Within r²SCAN ΔSCF on r²SCAN+rVV10 geometries, an N atom (bonded to 2 C, and to Si of the surface) of intact adsorbed pyridine on amorphous Si<sub>3</sub>N<sub>4</sub> surface bearing 4.3 F nm⁻² and 4.3 NH nm⁻² (0.86 nm⁻² coverage) (remark: its lab check passed, but had no case like this; one small patch, and a learned potential made the glass; the surface is metastable, as it has a lower form; less sure, as electrons probably drifted into a level that the hole pulls down) is found to have an E<sub>B</sub>(N 1s) (adsorbate-free surface E<sub>vac</sub> = 0, calibrated to one experimental line) of 405.75 eV, a N 1s core-level shift with respect to the substrate line of 2.94 eV and a N 1s final-state shift vs. the substrate line of 0.26 eV.
the reaction CH4* → CH3* + H* on Ir(211) precovered with 8.2 CH3 per nm² (1.09 nm² cell) was studied in harmonic transition-state theory on RPBE//rev-vdW-DF2 (remark: the barrier may be too high, as the path starts above the reactants' lowest state), where its log10 of the forward rate coefficient in s⁻¹ at 200 °C equals -11.9, its log10 of the forward rate coefficient in s⁻¹ at 300 °C equals -8.2, its log10 of the forward rate coefficient in s⁻¹ at 400 °C equals -5.6, its log10(k<sub>rev</sub>/s⁻¹) at 300 °C, per site at unit coverages equals 9.0 and its base-10 logarithm of the reaction probability per incident gas molecule at 300 °C, if not blocked by the layer equals -21.4.